Calculated properties

Calculations on a Zn atom (bonded to 4 O at 1.96 to 2.19 Å) in amorphous In-Zn oxide (In:Zn = 1:5) (defect-free, quenched sample 6) with r2SCAN with semicore states (remark: such values missed their lab check; a learned potential made the glass) yield a ⁶⁷Zn quadrupole coupling C_Q (eQV_zz/h) of -16.0 MHz.
Calculations on a Zn atom (neighbours O at 1.94, 2.03, 2.04 and 2.47 Å; H at 1.60 Å; nearest metal Zn at 2.92 Å; 1.6 Å from the defect) at interstitial H (charge -1; as H on metal; nearest metals Zn at 1.6 Å, Zn at 2.0 Å, Zn at 2.4 Å, Ga at 2.5 Å and Ga at 2.9 Å) in gallium zinc oxide (amorphous, 1 Ga per 2 Zn) with r2SCAN (remark: such values missed their lab check; a learned potential made the glass; usually not the lowest form at this charge; includes a lasting rearrangement of the glass) yield a ⁶⁷Zn quadrupole coupling C_Q (eQV_zz/h) of 24.5 MHz and a quadrupolar asymmetry of 0.73.
With r2SCAN with semicore states, we obtain for a Zn atom (bonded to 4 O at 1.88 to 2.03 Å) in amorphous mixed oxide of indium, gallium and zinc in the atomic proportions 2:1:3 (defect-free quenched configuration #5) (remark: such values missed their lab check; a learned potential made the glass) a ⁶⁷Zn quadrupole coupling C_Q (eQV_zz/h) of 33.0 MHz.
With LAK on r2SCAN geometries, we obtain for a Zn atom (bonded to 4 O; 3.68 Å from the defect) at an O vacancy (charge +2; the missing O was bonded to 2 Ga and 1 Zn; nearest metals Ga at 1.8 Å, Zn at 2.5 Å, Ga at 2.6 Å, Ga at 2.7 Å and Ga at 3.4 Å) in amorphous Ga-Zn oxide (Ga:Zn = 1:1) (remark: such values missed their lab check; a learned potential made the glass; includes a lasting rearrangement of the glass) a ⁶⁷Zn quadrupole coupling C_Q (eQV_zz/h) of -14.5 MHz.
With r2SCAN, we obtain for a Zn atom (bonded to 4 O; 2.82 Å from the defect) at interstitial H (charge -1; as a hydroxyl; nearest metals Ga at 2.4 Å, Zn at 2.5 Å, Ga at 2.7 Å, Zn at 2.8 Å and Ga at 2.9 Å) in gallium zinc oxide (amorphous, 2 Ga per 1 Zn) (remark: such values missed their lab check; a learned potential made the glass; metals trap two of the electrons; includes a lasting rearrangement of the glass) a ⁶⁷Zn quadrupole coupling C_Q (eQV_zz/h) of 32.7 MHz and a quadrupolar asymmetry of 0.23.
With LAK on r2SCAN geometries, we obtain for a Zn atom (bonded to 4 O; 2.42 Å from the defect) at interstitial H (charge -1; as a hydroxyl; nearest metals Zn at 2.3 Å, Zn at 2.4 Å, Ga at 2.6 Å, Zn at 2.6 Å and In at 3.0 Å) in amorphous In-Ga-Zn oxide (In:Ga:Zn = 1:3:6) (remark: such values missed their lab check; a learned potential made the glass; metals trap two of the electrons, and in HSE06 such forms are almost never as stable as charge +1; includes a lasting rearrangement of the glass) a ⁶⁷Zn quadrupole coupling C_Q (eQV_zz/h) of -15.1 MHz.
Calculations on a Zn atom (bonded to 4 O; 3.85 Å from the defect) at an O vacancy (charge 0; the missing O was bonded to 1 In and 3 Zn; nearest metals Zn at 1.6 Å, In at 1.6 Å, Zn at 2.2 Å, Zn at 2.8 Å and In at 3.3 Å) in indium zinc oxide (amorphous, 1 In per 2 Zn) with r2SCAN (remark: such values missed their lab check; a learned potential made the glass; it may ionize in a larger cell) yield a ⁶⁷Zn quadrupole coupling C_Q (eQV_zz/h) of -20.4 MHz and a quadrupolar asymmetry of 0.19.
With r2SCAN with semicore states, we obtain for a Zn atom (bonded to 4 O at 1.94 to 2.03 Å) (the higher in coupling of 2 such) in gallium zinc oxide (amorphous, 1 Ga per 5 Zn) (defect-free quenched configuration #5) (remark: such values missed their lab check; a learned potential made the glass) a ⁶⁷Zn quadrupole coupling C_Q (eQV_zz/h) of 24.9 MHz.
Calculations on a Zn atom (bonded to 4 O; 2.97 Å from the defect) at an O vacancy (charge +2; the missing O was bonded to 2 In and 1 Zn; nearest metals In at 2.4 Å, In at 2.4 Å, Zn at 2.7 Å, Zn at 3.0 Å and Zn at 3.4 Å) in amorphous In-Zn oxide (In:Zn = 1:3) with LAK on r2SCAN geometries (remark: such values missed their lab check; a learned potential made the glass) yield a ⁶⁷Zn quadrupole coupling C_Q (eQV_zz/h) of 47.2 MHz.
With LAK on r2SCAN geometries, we obtain for a Zn atom (bonded to 5 O at 1.89 to 2.27 Å) in indium zinc oxide (amorphous, 2 In per 1 Zn) (defect-free quenched configuration #6) (remark: such values missed their lab check; a learned potential made the glass) a ⁶⁷Zn quadrupole coupling C_Q (eQV_zz/h) of -28.4 MHz.